Calculations on ordered Cd0.2Zn0.8S [R3m, No. 160] with MACE-MPA-0 (machine-learned potential) yield a compression modulus of 65 GPa.
With HSE06@PBE, we obtain for ordered SiSe1.5S0.5 [P1, No. 1] a calculated energy gap of 2.65 eV.
With PBEsol, we obtain for Zn on the Au site (ZnAu) (next to 5 In and 3 Sb) in In3Au2Sb [R3m, No. 160] (sublattice concentration 1/8) a substitution energy E_sub of 0.67 eV.
With rev-vdW-DF2, we obtain for Zr on the Ta site (ZrTa) in SnTaSe4 [P-3m1, No. 164] (sublattice concentration 1/4) (remark: doubtful: it includes the strain energy of another functional's geometry) a substitution energy E_sub of -1.98 eV.
With MACE-MPA-0 (machine-learned potential), we obtain for neutral In on the As site (InAs) in ordered In0.75Ga0.25As [P-43m, No. 215] (relative to the pure elements, supercell of 32 atoms) an energy of formation of 1.47 eV.
Calculations on ZrHf2Se6 [C2/m, No. 12] with PBE+D3(BJ) yield an average spacing between adjacent layers of 6.065 Å.
Calculations on zinc-blende indium mononitride (110) (thickness t = 5.3 Å) with PBEsol yield an E_vac − E_VBM of 5.25 eV.
With HSE06@PBE, we obtain for the (001) surface of monoclinic ZrO2 [P21/c] (10.6 Å film) an EA of 2.54 eV. As measured, ZrO2 (phase not stated) has an electron affinity of 2.4 eV.
Calculations on a nanosheet of δ-gallium monoselenide [P6_3mc, No. 186] (layer count 2) with PBE+D3(BJ) yield an E_vac − E_VBM of 5.46 eV. Measurements on GaSe (phase not stated) find an ionisation energy of 5.4 eV.
With PBEsol, we obtain for Cu on the Co site (CuCo) (6-fold site) in Co7Zr4Si6 [Im-3m, No. 229] (sublattice concentration 1/14) a lattice parameter a of 7.691 Å, a mean distance between the dopant and its 6 nearest neighbours of 2.566 Å and a per-atom volume change ΔV/V0 of 1.345 %.
Calculations on Al2Ga2InP5 [Imm2, No. 44] with PET-OMAD-S (machine-learned potential) yield a G_Hill of 39.28 GPa, a VRH Young's modulus of 100.7 GPa, a polycrystalline Poisson's ratio ν (Hill average) of 0.282, a Vickers hardness (empirical model) of 5.931 GPa, a longitudinal sound velocity vl (polycrystalline) of 5.974 km s⁻¹ and a polycrystalline transverse sound velocity of 3.294 km s⁻¹.
Calculations on a nanosheet of 3R-zirconium(II) chloride [R3m, No. 160] (1 monolayer) with HSE06@PBE yield a calculated minimum direct energy gap of 2.220 eV.
Calculations on Al3GaIn2P6 [P31m, No. 157] with PBE yield a compression modulus of 73 GPa.
With PBE, we obtain for neutral Sb on the Ga site (SbGa) (next to 3 As and 1 Sb) in CuPt-type GaAs0.5Sb0.5 (supercell of 28 atoms) an average displacement of first-nearest-neighbor atoms away from the defect site of 0.238 Å and a maximum change in position of a host atom of 0.314 Å.
Calculations on a (010)-oriented slab of zirconium monosilicide (ZrSi) (thickness of about 10 Å, with substitution of the outermost Zr by Pt) with revPBE yield a calculated energy gap of 0.00 eV.
Calculations on a neutral Ge vacancy (site 10 of 15) in Ge15Si [P3m1] (48-atom cell) with PBE yield an average displacement of first-nearest-neighbor atoms away from the defect site of -0.364 Å and a maximum change in position of a host atom of 0.377 Å.